1. SiF₂ on the Si/Ti-terminated (0001) surface of Ti₅Si₃: detailed balance with unit sticking on rev-vdW-DF2 (remark: this method missed its lab check on binding energies; the program warned about an electronic state) base-10 logarithm of the desorption rate constant in s⁻¹ at 200 °C -10.4, base-10 logarithm of the desorption rate constant in s⁻¹ at 300 °C -5.5, base-10 logarithm of the desorption rate constant in s⁻¹ at 400 °C -2.2
2. bare Ru(0001) slab, reaction [C5H6O2]H* + HfCp(OMe)3 → [C5H6O2]Hf(C5H5)(OMe)2* + MeOH (HfCp(OMe)3 = (cyclopentadienyl)trimethoxohafnium) at a full inhibitor layer of acetylacetone (enol) (bound by Hacac → C5H7O2* + ½ H2; 2.5 per nm²), 1.57 nm² surface unit cell: rev-vdW-DF2//r²SCAN+rVV10 (remark: not checked against measurements) transition-state level, with the zero of energy at the separated reactants 0.29 eV, activation energy from the adsorbed state 1.04 eV, ΔE_rxn (separated reactants → adsorbed products) -0.39 eV, E(separated products) − E(separated reactants) 0.01 eV
3. isolated system of one neutral sulfur atom and one neutral tellurium atom, lowest electronic state identified: scalar-relativistic r²SCAN HOMO level at 0.25 Å separation -2.97 eV, HOMO level at 0.3 Å separation -2.65 eV, HOMO level at 0.35 Å separation -2.02 eV, HOMO level at 0.45 Å separation -2.07 eV, HOMO level at 0.5 Å separation -3.14 eV, HOMO level at 0.6 Å separation -3.12 eV
4. OH-terminated amorphous Al₂O₃ (7.2 OH nm⁻²), reaction O-H* + GaCl3 → O-GaCl2* + HCl at a full inhibitor layer of (dimethylamino)trimethylsilane (bound by SiMe3(NMe2) + H* → SiC3H9* + C2H7N; 2.7 per nm²), 1.11 nm² slab cell, gas phase at 10 Pa: transition-state theory on r²SCAN+rVV10 (remark: not checked against measurements; one patch of a glass that a learned potential made; the slab has a lower form; with estimated vibrations) Arrhenius activation energy for reaction from the adsorbed state (250 °C) 1.19 eV, log10 of the frequency factor for reaction of the adsorbed molecule in s⁻¹ at 250 °C 13.1, log10 of the forward rate constant from the adsorbed state (s⁻¹) at 250 °C 1.6, log10(k_rev/s⁻¹) at 250 °C 10.7, log10 of the reaction probability per surface collision at 250 °C -3.4